Calculated properties

zinc-blende BP; DFT-PBEsol; double refraction (ne − no) 0.000
NbMo3S8, neutral Mo vacancy (site 2 of 3) in a sheet, 36-atom cell; DFT-PBEsol; mean density of states in a window of roughly ±0.4 eV centred on EF 0.459 states/eV per atom
Ag₂Sn (space group No. 139); DFT-r2SCAN; calculated band gap 0.00 eV
AgCu₂VSe₄ (space group No. 111); DFT-HSE06; calculated max. energy gap near EF 1.621 eV; calculated ε(lowest unoccupied) − ε(highest occupied) 1.621 eV
ZrTeS₄ (space group No. 10), sheet, 1 layer; EV93; VBM depth below vacuum 5.63 eV
Ti6PtSn (space group Pm-3), Zn substituting for Pt, 1 in 4; DFT-PBEsol; mean density of states in a window of roughly ±0.4 eV centred on EF 1.124 states/eV per atom
KOsOCl₄ (space group No. 2); GAM; mean density of states in a window of roughly ±0.4 eV centred on EF 0.511 states/eV per atom; spin polarisation of the electronic states near the Fermi level -37.94 %; largest local spin magnetic moment μ_spin 0.619 μB
LiVF₆ (space group No. 12), neutral missing Li atom, 32-atom cell; r2SCAN+D3(BJ)-ATM; largest local spin magnetic moment μ_spin 0.097 μB
Ba₂ScBiO₆ (space group No. 148); DFT-PBEsol (remark: doubtful); reciprocal of the direction-averaged inverse hole effective mass 2.319 m_e
InGa2AlS6 (space group C2/c), (001) surface, 9.3 Å film; DFT-HSE06; conduction band minimum below the vacuum level 4.54 eV
Pt2AuCu2Pd3 (space group C2/m); EAM (force field); bulk modulus 204 GPa
W2S3 (space group P21/m); SevenNet-l3i5 (machine-learned potential); formation energy per atom -0.54 eV atom⁻¹
TiNb₂Mo₃ (space group No. 123), Cr at the Nb position, 1 in 8; DFT-HSE06 (remark: doubtful: it includes the strain energy of another functional's geometry); energy of substitution 1.61 eV
YPt₂Cu (space group No. 139), (100) surface plane, 10.2 Å film; DFT-r2SCAN; workfunction 3.73 eV
CsMgBi (space group P4/nmm), (100) surface, 12.5 Å film; WC (remark: doubtful: it includes the strain energy of another functional's geometry); surface energy γ 0.37 J m⁻²
Sr2CuZn7 (space group C222), Ni substituting for Zn (site 4 of 5), 1 in 21; DFT-r2SCAN; energy of substitution 0.33 eV
WTi₇Si₅Ge₃ (space group No. 6), neutral missing Ge atom (next to 2 Ge, 2 Si, 7 Ti and 1 W), 32-atom cell, from the pure elements; DFT-PBEsol; E_f 2.00 eV
AgGaTe2 (space group R3m); DFT-HSE06; mean density of states in a window of roughly ±0.2 eV centred on EF 0.103 states/eV per atom
TaNbVW, (110) film, about 11 Å thick; SCAN+rVV10; workfunction 4.84 eV
TiAl₂ (space group No. 141), Hg at the Al position (next to 6 Al and 6 Ti), 1 in 16; DFT-PBEsol; energy of substitution 0.62 eV
RuPtNi₂Al₄ (space group No. 123), Au at the Ni position (site 1 of 2), 1 in 8; DFT-r2SCAN; lattice parameter along the a axis 4.181 Å; lattice constant c 5.940 Å; mean dopant–neighbour distance over the 8 closest atoms 2.602 Å; volume change per atom 2.178 %
Ca₃Mg₇In₄ (space group No. 2); DFT-PBEsol; mean density of states in a window of roughly ±0.4 eV centred on EF 0.476 states/eV per atom
Nb₂Rh₉Zn (space group No. 123), Ti at the Nb position, 25% Ti; DFT-r2SCAN; mean density of states in a window of roughly ±0.4 eV centred on EF 0.803 states/eV per atom
tolovkite (IrSbS) (space group P213); DFT-PBEsol; formation energy per atom -0.54 eV atom⁻¹